- Ni3Al (space group Pm-3m), L12 structure, in shear on (111) along [1-10], other stresses relaxed: PBEsol distance between the Ni-Al neighbours that the load stretches most (at 0% shear strain) 2.490 Å, distance between the Ni-Al neighbours that the load stretches most (at 1.4% shear strain) 2.503 Å, distance between the Ni-Al neighbours that the load stretches most (at 3.5% shear strain) 2.524 Å, distance between the Ni-Al neighbours that the load stretches most (at 7% shear strain) 2.562 Å, distance between the Ni-Al neighbours that the load stretches most (at 10.5% shear strain) 2.606 Å, distance between the Ni-Al neighbours that the load stretches most (at 14% shear strain) 2.652 Å